Simulation summary

Q: What does r2SCAN+rVV10 shifted to the HSE06 gap give for Sc3SBr4Cl3 [P3m1]?
A: The no(589 nm) is 2.12 and the index of refraction for c-polarized light (589 nm) is 2.01.

Q: What does r2SCAN shifted to the HSE06 gap give for Li2CoGeS4 [Pc]?
A: The refractive index at 589 nm normal to the ab plane is 2.22, the index of refraction along a at a wavelength of 589 nm is 2.24 and the nb(589 nm) is 2.26.